[MACE-MPA-0 (machine-learned potential)] Sn4Ge7Si [P3m1], neutral Si-on-Ge antisite (site 7 of 7), 36-atom cell, from the pure elements: formation energy = 0.2 eV
[DFT (LDA)] MgCdZn3S5 [R3m], (11-20) surface, 7.7 Å film: γ_surf = 0.6 J m-2